Stillinger-Weber (force field) run on HgZnSe2 (Pmc21) finished: bulk modulus B = 58 GPa
r²SCAN+D4 run on Tl2LiAgThO4 (Cm) finished: CBM effective mass = 0.46 m_e